Computed values

Compound & Method & Magnitude of the barrier-layer strain ε$_{b}$ [%] \\
\hline
layer of Ga$_{2}$AsSb on +2.5%-strained GaInAs$_{2}$, starting with the cation plane & PBEsol & 2.28 \\
anion-first junction between AlInAs$_{2}$ and underlying Al$_{3}$GaAs$_{2}$Sb$_{2}$ held at +0% strain & PBEsol & 0.474 \\
layer of GaInAs$_{2}$ on +0%-strained GaAs, starting with the cation plane & PBEsol & 3.63 \\
cation-first GaInAs$_{2}$/Ga$_{3}$InAs$_{4}$ heterojunction with Si–Si pairs at −1% substrate strain & PBEsol & 2.80 \\